First-principles data

tetragonal TiZnIn2 (P4/mmm)
functional: DFT (r2SCAN)
volume per atom: 18.5 Å3/atom

monoclinic NaSbS (P2_1/m)
functional: DFT (LDA)
calculated energy gap: 0.00 eV

tetragonal HfRh4Zn2Al (P4/mmm)
functional: PET-MAD-S 1.6 (machine-learned potential)
bulk modulus K: 182 GPa

Cd4S3Se (I4/mmm)
functional: DFT (PBEsol)
volume per atom: 20.3 Å3/atom

CrMo3Ru2 (R-3m), +2.4% biaxial strain in the (11-20) plane, other dimensions held
functional: vdW-DF2
remark: doubtful
electronic density of states near the Fermi level (within about 0.2 eV): 0.861 states/eV per atom

monoclinic Y2GaCu3O6 (C2/m)
functional: hybrid DFT (HSE06)
formation energy per atom: -2.15 eV per atom

SrCaNI (P63mc)
functional: DFT (PBEsol)
bulk modulus K: 51 GPa

SrScSb (P4/nmm)
functional: DFT (r2SCAN)
calculated energy gap: 0.00 eV

orthorhombic Ru2PtAl3 (Cmmm), under 3 GPa
functional: hybrid DFT (HSE06)
remark: without LO-TO splitting
maximum zone-center phonon frequency (no LO-TO splitting): 363 cm-1

orthorhombic Ba2SnGe (Amm2)
functional: MACE-MPA-0 (machine-learned potential)
remark: without LO-TO splitting
maximum zone-center phonon frequency (no LO-TO splitting): 143 cm-1

Ag3HF2 (P-3m1), on the lattice of Na3HF2
functional: DFT (r2SCAN)
mean nearest-neighbour distance: 2.275 Å
mean Ag-site bond distance (CN = 6): 2.334 Å

cubic Mg4TeSe3 (Pm-3m), +2% equibiaxial strain in (111), other strain components zero
functional: hybrid DFT (HSE06)
calculated energy gap: 1.83 eV

Ir2CuZn (P4mm)
functional: hybrid DFT (HSE06)
volume per atom: 13.6 Å3/atom

Pd2Al (C2/m)
functional: r²SCAN+SOC
volume per atom: 14.7 Å3/atom

monoclinic Cs2Cd2SPo2 (C2/m), +1% [001] uniaxial strain
functional: hybrid DFT (HSE06)
calculated lowest direct bandgap: 1.729 eV
total energy per atom referenced to zero strain: 0.139 meV/atom
σ (uniaxial, tension positive): 0.135 GPa

rhombohedral Mg2Cd3S5 (R3m), +1.5% equibiaxial strain in (0001), other strain components zero
functional: AM05
total energy per atom referenced to zero strain: 4.402 meV/atom
average of the two in-plane principal stresses (tension taken as positive): 1.861 GPa